{"formula": "methylated a-SiO₂ (SiOCH model) with 2.8 Si-CH₃ and 1.4 OH per nm²", "case": "reaction O-[C4H12NSi]* + CoCp2 → O-Co(C5H5)* + [C4H12NSi]C5H5 (CoCp2 = bis(cyclopentadienyl)cobalt) at a full inhibitor layer of bis(dimethylamino)dimethylsilane (bound by SiMe2(NMe2)2 + H* → SiC4H12N* + C2H7N; 0.7 per nm²), 1.45 nm² supercell, gas pressure 10 Pa", "xc": "transition-state theory on HSE06-D3(BJ)//r²SCAN+rVV10", "remark": "not checked against measurements; from a constrained structure, not a true saddle; its electronic state is in doubt; one patch of a glass that a learned potential made; the final products' energy is unknown; the slab may have a lower form; with estimated vibrations", "log10 of the site-normalized net reaction rate in s⁻¹ at 150 °C, with competing channels neglected": -46.8, "log10 of the site-normalized net reaction rate in s⁻¹ at 250 °C, with competing channels neglected": -37.9, "log10 of the site-normalized net reaction rate in s⁻¹ at 350 °C, with competing channels neglected": -31.8}